Simulation summary

zinc-blende InAs (F-43m) / an eight-band fit to HSE06 with spin-orbit coupling / effective Kane energy in the fit to HSE06's bands: 17.60 eV / mass of the lowest empty band at Γ in the fit to HSE06's bands: 0.021 m₀ / heavy holes' mass along [100] in the fit to HSE06's bands: 0.36 m₀
triphylite (lithium iron(II) phosphate) / r²SCAN / D_calc: 3.64 g/cm^3 / decomposition energy (negative if stable): 3 meV/atom / cohesive energy per atom: 5.22 eV/atom [lab value: density = 3.6 g/cm³ (triphylite)]
zinc-blende GaP (F-43m) / HSE / HSE06 band gap: 2.26 eV [lab value: band gap = 2.25 eV (p-type)]
Zn3BeTe4 (zinc beryllium telluride) (P-43m), start: r²SCAN / G0W0 from r2SCAN / smallest direct energy gap from single-shot GW with r²SCAN orbitals and eigenvalues: 3.04 eV / E_g,dir − E_g (G0W0 on r2SCAN): 0.00 eV
wurtzite zinc monoxide (P6_3mc) / r²SCAN / DOS effective mass of electrons m_de: 0.20 mₑ / density of states effective mass of holes m_dh: 2.94 mₑ / static dielectric constant: 9.1 [lab value: static permittivity = 8.5 (wurtzite, 298 K)]
RbNbO3 (P4mm) / r²SCAN / D_calc: 4.64 g/cm^3 / decomposition energy (negative if stable): 19 meV/atom / cohesive energy per atom: 5.85 eV/atom
tetragonal BaTiO3 (P4mm) / r²SCAN / theoretical energy band gap: 2.2 eV [lab value: band gap = 3.2 eV (tetragonal, approximate)]
MgZn2O3 (magnesium zinc oxide) (Imm2) / r2SCAN, with polar phonons by Feynman's polaron / electron large-polaron effective mass: 0.325 mₑ / phonon-renormalized hole mass (Fröhlich polaron): 2.340 mₑ
cubic SrVO3 (Pm-3m) / r²SCAN / ΔH_f: -3.0 eV/atom
lithium manganese(II) phosphate (Pna2_1) / r²SCAN / magnetic moment: 0.0 μ_B/atom
GaAlN2 (gallium aluminum nitride) (P3m1), density: 18, kelvin: 300, masses: electron 0.25 hole 2.75 / py-sc-fermi / common logarithm of the number of conduction electrons per cubic centimetre at 300 K: 15.1
wurtzite zinc monosulfide, kelvin: 1200 / lattice Monte Carlo / solid-solution limit of the Mg end member in the host: 35.7 % / host content of the coexisting rock-salt phase: 0.1 % / free-energy cost of dissolving the first formula unit in the host, not counting the entropy of mixing: 167 meV
In2GaP3 (indium gallium phosphide) (Imm2) / r²SCAN / ΔH_f: -0.4 eV/atom
rhombohedral La2NiMnO6 (R-3) / r2SCAN, fitted with further neighbours / coupling between nearest neighbours by a fit to many orders (positive if antiferromagnetic): -12.22 meV
β-elemental tin, mu star: 0.09 / anisotropic Eliashberg theory in PBEsol with spin-orbit coupling / superconducting temperature by anisotropic Eliashberg theory with spin-orbit coupling: 4.2 K
perovskite potassium trifluoronickelate, kelvin: 300 / UppASD / magnon f_max (T = 300 K): 24 THz / magnon f_max (T = 0 K): 27.4 THz / Néel temperature by the dynamics' Monte Carlo: 636 K [lab value: Néel temperature = 246 K (perovskite, single crystal)]